First-principles data

Compound & Space group & Method & Formation energy [eV/atom] & lab value \\
\hline
orthorhombic calcium diazide (Ca(N$_3$)$_2$) & Fddd, No. 70 & HSE06 & -0.06 & formation enthalpy = 3.5 kcal/mol (298 K) \\